Cu1 Hf1 Hg1 Na1 O4 in P2/c | HSE06 | enthalpy of formation -1.86 eV/atom
BaTb2O4 in Cmcm | r2SCAN | enthalpy of formation -3.54 eV/atom
Mg18GeSe6S13 in P1 | r2SCAN+rVV10 | enthalpy of formation -1.54 eV/atom
Cd1 H6 N2 O6 P2 in P3 | r2SCAN+D4 | enthalpy of formation -1.38 eV/atom
Cu16CdGa6ZrB8S32 in I-4 | r2SCANh | enthalpy of formation -0.62 eV/atom
Ag2 Ga1 La1 S4 in I222 | r2SCAN | enthalpy of formation -1.09 eV/atom
Ag3 F6 In1 in P2$_1$/c | r2SCAN+rVV10 | enthalpy of formation -1.83 eV/atom
I1 Li1 Mg26 Se26 in F-43m | PBEsol | enthalpy of formation -1.19 eV/atom
Al1 Cd2 Pd2 in I4/mmm | r2SCAN | enthalpy of formation -0.59 eV/atom
La2 O4 Sr1 in R-3m | r2SCAN+U | enthalpy of formation -3.54 eV/atom
Ir2 Si1 Te3 in P2$_1$ | r2SCAN+rVV10 | enthalpy of formation -0.39 eV/atom
Ca9 Cd2 Co1 O36 Zr12 in P1 | r2SCAN | enthalpy of formation -3.35 eV/atom
Be12 Cd3 Po1 Te14 in Imm2 | r2SCAN+rVV10 | enthalpy of formation -0.42 eV/atom
Ba1 Gd7 Hf1 O16 Sc7 in Cm | r2SCAN | enthalpy of formation -3.03 eV/atom
GeO2 in I4/m | HSE06 | enthalpy of formation -1.67 eV/atom; vs measured: GeO2 (phase not stated): formation enthalpy = -536.8 kJ/mol (298 K)
Li1 Ni2 Sn2 in P-3m1 | r2SCAN | enthalpy of formation -0.24 eV/atom
Al1 Ga1 Sb2 in R3m | r2SCAN+rVV10 | enthalpy of formation -0.22 eV/atom
Cs1 Li1 O1 in Pnma | optB86b-vdW | enthalpy of formation -1.53 eV/atom
Hf1 N5 Rb1 Ta1 Zr2 in P3m1 | r2SCAN | enthalpy of formation -1.50 eV/atom
Mn2 Nb1 O6 Sc1 in R3 | r2SCAN+U | enthalpy of formation -2.87 eV/atom
In3SbTe2 in P-3m1 | r2SCAN+rVV10 | enthalpy of formation -0.31 eV/atom
Ba1 K1 Mo1 O6 Sc1 in F-43m | r2SCAN | enthalpy of formation -2.87 eV/atom
BaPtSe2 in Cmcm | r2SCAN+rVV10 | enthalpy of formation -1.29 eV/atom
Ga4 O12 Zr3 in C2/m | HSE06 | enthalpy of formation -2.69 eV/atom